Computed values

r2SCAN with HSE06 band edges run on alpha-quartz SiO2 (P3221), S on O's site (remark: an unsure finite-size correction; the carriers may be the host's own; a charge may not be stable; the host's gap may be too narrow) finished: E(+2/+1) - E_VBM = 0.45 eV, E_CBM - E(+2/+1) = 7.35 eV
DFT-PBEsol run on amorphous Si3N4 with 4.3 NH2 and 4.3 NH per nm², band of the antisymmetric N-H stretch of NH2 bonded to Si (the lower in wavenumber of 2 such; one mode per cell) at the reacting site before the step N-H* + SiMe3(NMe2) → N-SiMe3* + HNMe2, 1.2 nm² cell (remark: not checked against measurements; one small patch, and a learned potential made the glass) finished: infrared intensity I_⊥ (per cell, field perpendicular to the surface plane) = 1.0 km/mol
DFT-HSE06 run on cubic carbon (C) (Fd-3m, cubic), Zr_C defect, q = +1, S = 1/2, approximate Cs symmetry finished: total net spin on carbon atoms = 0.84 electrons, total net spin on zirconium atoms = 0.16 electrons
HSE06 on r2SCAN geometries run on AlSb (F-43m) with a substitutional germanium concentration of 1.1×10²¹ cm⁻³ (6.25% of the aluminum sublattice), periodically arranged neutral impurities, cell dimensions from r2SCAN+rVV10 for the undoped crystal, no spin-orbit interaction (remark: not checked against measurements; unreliable, as the coarse k-mesh may polarize the carriers falsely; its carriers are neither clearly free nor bound) finished: supercell magnetic moment per dopant atom = 0.52 μB, magnetic moment of the germanium atom = 0.06 μB, spin moment on the atoms adjacent to Ge = 0.17 μB
DFT-HSE06 run on wurtzite aluminum nitride (P63mc, hexagonal), Sc_Al-Hf_Al pair, charge -1, spin 1, about Cs symmetry, nucleus: N with 2 Al at 1.80 Å, 1 Hf at 2.05 Å and 1 Sc at 2.15 Å, 2.05 Å from the atom with the most spin finished: nitrogen-14 hyperfine interaction tensor eigenvalue closest to zero = -0.59 MHz, ¹⁴N HFC principal value A_ii (second largest in magnitude) = -1.03 MHz, ¹⁴N hyperfine A-tensor eigenvalue with the largest absolute value = -3.36 MHz, core-polarization correction to the ¹⁴N Fermi-contact hyperfine coupling = -0.40 MHz
PBE0-D3(BJ)/SMD//B3LYP-D4 with 12 explicit outer waters run on the aqueous equilibrium [WO3(OH)]⁻ + C7H6O3 ⇌ [WO2(C7H4O3)(OH)(H2O)]⁻, ligand, in any protonation state: salicylate (remark: not checked against measurements, and ωB97M-V/SMD's mean absolute error on binding constants is 2.5 log units) finished: decimal logarithm of the equilibrium constant K at 25 °C = 2.3
harmonic transition-state theory on rev-vdW-DF2 run on reaction Ru(chd)(CO)3* → Ru(chd)(CO)2* + CO* on Ru(10-15) precovered with 5.9 NH per nm², 1.69 nm² cell, chd: 1,3-cyclohexadiene (remark: this method missed its lab check on clean surfaces' barriers; the layer rearranges into a higher form than its reference, and a lower one may exist; an adsorbed state may be short-lived; the search may have missed a lower arrangement of the layer; may be too fast, as any rise to the separated fragments isn't counted) finished: log₁₀ of the forward rate constant k_f (s⁻¹) at 200 °C = 11.4, log₁₀ of the forward rate constant k_f (s⁻¹) at 300 °C = 11.8, log₁₀ of the forward rate constant k_f (s⁻¹) at 400 °C = 12.0
LAK ΔSCF on r2SCAN geometries run on TiN(001)/amorphous ZrO2/TiN(001) with an excess of 5.2 O atoms nm⁻², Zr atom (bonded to 5 O at 2.05 to 2.18 Å and 1 N at 2.72 Å; 2.4 Å from the defect's centre; 2.7 Å into the amorphous ZrO2 from the electrode's outer plane) at an O vacancy (1.9 Å into the amorphous ZrO2 from the electrode's outer plane) in a stack (remark: atoms' shifts narrowly missed their lab check; one small model of the interface; a lower structure may be missing; a final state screened by an electron from the metal, up to 1 eV under the poorly screened one; the oxide's binding energies are probably too high) finished: Zr 3d binding-energy shift from gaseous ZrF4 (Fermi-level reference for the solid, vacuum-level reference for the gas) = -9.38 eV
r2SCAN+rVV10 run on borophosphosilicate glass with three B and two P to 14 Si (modelled as Si28B6P4O75), reaction Si-O + CH3OH → Si-OCH3 + H-O of one molecule with one Si-O bond, at one 1.66 Å bond picked for a low transition state, with the attacked Si bonded to 4 O, and the leaving O to 1 P and 1 Si at an angle of 123° to the bond, before the molecule comes (remark: the glass is a bond-switching model) finished: Bader charge on the attacked Si atom = 3.26 e, Bader charge of the leaving oxygen = -1.59 e
DFT-HSE06 run on HfO2 (Pca21), La on Hf's site next to Ta on Hf's site, charge -1, spin 1/2, about C1 symmetry (remark: the electron may be partly the host's own) finished: total net spin on hafnium atoms = 0.05 electrons, total net spin on lanthanum atoms = 0.01 electrons, total net spin on oxygen atoms = 0.26 electrons, total net spin on tantalum atoms = 0.67 electrons
PBEsol on r2SCAN geometries run on trigonal divanadium nitride (V2N) (P-31m, trigonal), Ta_V defect (remark: not checked against measurements) finished: solution energy of Ta relative to bulk Ta and bulk V = 0.48 eV
DFT-r2SCAN run on HZO (HfZrO4) (Pc, monoclinic), V_O-Y_Zr pair, at an O site coordinated by 1 Hf and 2 Zr (mean distance 2.11 Å), magnetic moment 0 μB in charge state +1 and 1 μB in charge state 0 (remark: from an extrapolated curve; such barriers missed their lab check, and real ones can be far lower) finished: classical barrier to electron trapping by the defect in charge state +1, from configuration-coordinate curves = 0.02 eV
DFT-HSE06 run on Sc_Hf near the a-HfO2/a-SiO2 interface, a-HfO2 side, 0.0 Å from interface 2, site with 7 O nearest neighbors (remark: one site in one model) finished: integrated spin density in charge state 0 = 1 μB, minimum bond length at the Sc atom (Sc–O bond), charge state 0 = 2.019 Å, IAO charge of the Sc atom, charge state 0 = 1.47 e, largest atomic Hirshfeld spin population, on O, charge state 0 = 0.46 μB
DFT-HSE06 run on wurtzite gallium nitride, V_Ga-Be_Ga pair, charge -1, spin 3/2, about C1 symmetry, nucleus: Ga with 4 N at 1.93 to 1.95 Å, 3.93 Å from the atom with the most spin (remark: the isotropic part lacks core polarization) finished: principal value of A(⁶⁹Ga) closest to zero = -30.3 MHz, gallium-69 hyperfine parameter along the principal axis of second-strongest coupling = -32.7 MHz, largest-magnitude principal value of the ⁶⁹Ga hyperfine tensor = -33.6 MHz
DFT-r2SCAN run on cubic NiGa(100) surface (Pm-3m, cubic), Ni atom 1.44 Å below the topmost atom on the Ga-terminated face of a relaxed 17.3 Å thick (1×1) slab, opposite face Ni-terminated, cleaved between planes 1.44 Å apart (remark: r2SCAN probably overstates the clean faces' magnetism) finished: atomic displacement along the outward surface normal from the bulk-truncated position = 0.02 Å, lateral atomic relaxation from the bulk-truncated position = 0.00 Å, QTAIM atomic charge = -0.37 e, shortest Ni-Ga interatomic distance = 2.494 Å
DFT-r2SCAN run on amorphous In-Ga-Zn oxide (In:Ga:Zn = 5:1:3), Zn atom (neighbours O at 1.93, 1.94 and 1.96 Å; H at 1.70 Å; nearest metal In at 2.96 Å; 1.7 Å from the defect) at interstitial H (charge -1; as H on metal; nearest metals Zn at 1.7 Å, In at 1.9 Å, Zn at 2.5 Å, Ga at 2.9 Å and In at 3.2 Å) (remark: such values missed their lab check; a learned potential made the glass; usually not the lowest form at this charge) finished: C_Q (e²qQ/h) of ⁶⁷Zn = 19.1 MHz, EFG tensor asymmetry = 0.32